DFT results

crystal; space group; functional; remark; energy relative to the P21/c order [meV/atom]
Nb2O6Sc; P-1; optB88-vdW; doubtful: it includes the strain energy of another functional's geometry; 7.102